DFT results

[HSE06] substitutional scandium (Sc_Hf) near the interface in an amorphous HfO2-on-SiO2 stack, both layers amorphous, within a-HfO2, 0.0 Å beyond interface 2, first shell of 7 O (remark: one site in one model; a metastable level; the glass itself may hold the carrier; this method missed its lab check; includes rebonding): vertical level above valence band of amorphous HfO2 (charge 0 to -1) = 2.33 eV, relaxation energy after the vertical transition (charge 0 to -1) = 1.76 eV, mass-weighted displacement ΔQ between the charge states (0/-1) = 5.1 amu^½ Å